electron-impact ion-pair formation from gas-phase PO₂I giving I⁺ and PO₂⁻ / r2SCAN-D4//ωB97X-D3(BJ) (remark: not checked against measurements) / 0 K thermochemical threshold energy: 9.46 eV
reduced-density amorphous InGaZnO₄ (ρ = 5.24 g cm⁻³), Zn atom (bonded to 4 O at 1.94 to 2.00 Å), pristine structure from quench run 5 / HSE06 on r2SCAN geometries (remark: such values missed their lab check; a learned potential made the glass) / ⁶⁷Zn NQCC (C_Q): -10.5 MHz
gaseous Y(NH2)3, name: triamidoyttrium / ωB97X-D3(BJ) / distance from central Y to ligand N: 2.161 Å / N-Y-N bond angle: 120 degrees
SiH₂SiH₂(ads) → 2 SiH₂(ads) on CoSi₂(111) with Si termination / optB88-vdW//rev-vdW-DF2 (remark: not checked against measurements; a bond is so stretched that an adsorbate may be little more than its pieces) / energy change of the surface reaction, each species adsorbed on its own: -0.08 eV
gaseous Bi(vinyl)2, name: divinylbismuth / ωB97M-V without VV10//ωB97X-D3(BJ) / dipole moment μ: 0.10 D
reaction SiCl2* → SiCl* + Cl* on Ni/Si-terminated NiSi(111) precovered with 3.5 Cl per nm², slab cell with a surface area of 1.16 nm² / rev-vdW-DF2 (remark: the saddle has no imaginary mode on a rigid slab; the surface itself rearranges; the layer rearranges into a higher form than its reference, and a lower one may exist) / TS Si···Cl distance (bond cleavage): 3.37 Å / net charge on the adsorbate at the saddle point (Bader partitioning): -0.39 e / zero-point energy contribution to the forward activation barrier: -0.01 eV
Mo(110) surface, no adsorbates or surface termination groups, reaction SiH2Cl* → SiH2* + Cl* (further dissociation; following SiH2Cl2 → SiH2Cl* + Cl*; the grafted Si is bonded to three Mo of the surface), in-plane supercell area 1.12 nm² / r2SCAN+rVV10 (remark: not checked against measurements) / activation barrier: 0.22 eV / reverse activation energy: 0.74 eV
P42/nmc tetragonal HfO₂, Lu on 12.5% of cation sites, compensating O vacancies on 3.12% of O sites, fully relaxed, single Hf₂₈Lu₄O₆₂ SQS / r2SCAN+rVV10 (remark: this method missed its lab check; the tetragonal cell is distorted, and is tetragonal only on average) / ε_r^S (static, mean): 36.0 / lowest eigenvalue of the clamped static dielectric tensor: 21.7 / ε_2^S (static, ε_1^S ≤ ε_2^S ≤ ε_3^S, principal values): 35.1 / largest eigenvalue of the static dielectric tensor at fixed strain: 51.0
dissociation of adsorbed CH₂OH into HCHO* and H* on Al-terminated Al₃Ti(110) / rev-vdW-DF2 (remark: this method missed its lab check) / forward barrier E_a,fwd, referenced to the adsorbed reactant: 0.62 eV
OH-terminated amorphous SiO₂ (4.1 OH nm⁻²), reaction O-[C3H9Si]* + RuCpEt(CO)2 → O-Ru(C5H5)(CO)2* + [C3H9Si]Et (RuCpEt(CO)2 = dicarbonyl(cyclopentadienyl)(ethyl)ruthenium) at a full inhibitor layer of (dimethylamino)trimethylsilane (bound by SiMe3(NMe2) + H* → SiC3H9* + C2H7N; 2.8 per nm²), less one molecule per cell,, in-plane cell area 1.45 nm² / optB88-vdW//r2SCAN+rVV10 (remark: not checked against measurements; from a constrained structure, not a true saddle; one patch of a glass that a learned potential made; the slab has a lower form) / transition-state energy referenced to the reactants at infinite separation: 4.18 eV / activation energy from the adsorbed state: 5.13 eV
SiCO glass without hydrogen (carbon content 9 at.%, represented by Si₄₂C₁₀O₆₄), reaction Si-C + H2 → Si-H + H-C of one molecule with one Si-C bond, at one 1.89 Å bond picked as typical, with the attacked Si bonded to 3 O and 1 C, and the leaving C to 4 Si at angles of 107°, 114° and 117° to the bond, with the molecule beside it, before it reacts / r2SCAN+rVV10 (remark: the glass is a bond-switching model) / internuclear distance r between the attacked silicon and the leaving carbon: 1.89 Å / Si–H distance (attacked atom to the molecule's attacking atom): 3.76 Å / distance between the attacking H of the molecule and the transferred H: 0.75 Å / distance of the transferred hydrogen atom from the leaving carbon atom: 4.32 Å
ion-pair process e⁻ + Ru(CO)₂(PF₃) → [Ru(CO)(PF₃)]⁻ + [CO]⁺ + e⁻ (gas phase) / B2GP-PLYP-D3(BJ)//ωB97X-D3(BJ) (remark: not checked against measurements) / 0 K thermochemical threshold energy: 14.16 eV
a stack of amorphous ZrO2 between Pt(111) electrodes / HSE06 (remark: one small model of the interface; run without spin) / Bader electrons gained by the electrode per unit interface area: 0.71 per nm²
CH₃CH(CH₃)NCCH₂* on Al/Ni-terminated NiAl(110) / optB88-vdW//rev-vdW-DF2 (remark: the same calculation in rev-vdW-DF2 missed its lab check on binding energies) / harmonic free energy of adsorption at 10 Pa and 200 °C: -0.37 eV / harmonic free energy of adsorption at 10 Pa and 300 °C: -0.07 eV / harmonic free energy of adsorption at 10 Pa and 400 °C: 0.23 eV
clean Si(001)-2×1, band of the Si-H stretch of SiH bonded to two Cl and Ge (one mode per cell) at the reacting site after the step SiH2Cl2(g) → SiHCl2* + H* (at neighbouring atoms of two dimers in one row (bare Ge and bare Ge)), 2.4 nm² cell / rev-vdW-DF2 (remark: the product may have lower forms) / ⟨d⟩ of the stretching bonds: 1.491 Å
gas-phase reaction SnH3(hmds) → SnH3 + hmds, hmds: bis(trimethylsilyl)amido / a collision-limit estimate on PBE0-D3(BJ) (remark: not checked against measurements) / log₁₀ of the upper-bound high-pressure-limit rate coefficient in s⁻¹ at 200 °C: -16.0 / log₁₀ of the upper-bound high-pressure-limit rate coefficient in s⁻¹ at 300 °C: -9.8 / log₁₀ of the upper-bound high-pressure-limit rate coefficient in s⁻¹ at 400 °C: -5.5